formula; space group; system; method; remark; γ_surf [J/m2]
MgB; R-3m; (11-20) surface, 4.7 Å film; hybrid DFT (HSE06); doubtful: it includes the strain energy of another functional's geometry; 1.72
(010)-oriented AuPtHf2 surface; P21/m; 8.7 Å thin film; PET-OMAD-S (machine-learned potential); -; 1.92
(11-20)-oriented SnSrS3 surface; R-3; 10.2 Å thin film; r2SCAN+rVV10; -; 0.50
TiCoAl2; R-3m; (11-20) surface, 8.3 Å film; DFT (PBEsol); -; 1.70
Au3In3BiSb2; P3m1; (11-20) surface, 6.9 Å film; DFT (PBEsol); -; 0.50
MoVC2; P-3m1; (10-10) surface, 5.0 Å film; DFT (LDA); -; 2.41
(10-10)-oriented Co3RuLa2 surface; P63/mmc; 8.9 Å thin film; hybrid DFT (HSE06); doubtful: it includes the strain energy of another functional's geometry; -0.95
(11-20)-oriented RuLaSbO6 surface; P312; 7.9 Å thin film; MACE-MPA-0 (machine-learned potential); -; 1.07